DFT results

Crystal, Symmetry, System, Theory, Result
Ti5C2N3, R-3m, -, PET-MAD-S 1.6 (machine-learned potential), incompressibility 259 GPa
ZrS2, -, "sheet, +0.75% biaxial strain in its plane", GGA-PBEsol, E(ε) − E(0) 1.124 meV per atom; average in-plane stress (tensile positive) 0.682 N/m